Computed values

* InNaSe2 (space group R-3m), temperature: 600, carriers: electrons, doping: 19: r2SCAN's bands with HSE06's correction to the gap (with spin-orbit coupling) theoretical band gap with spin-orbit coupling 1.80 eV
* SnTi3Ba4O12 (space group Cm): HSE06 theoretical band gap with spin-orbit coupling 3.87 eV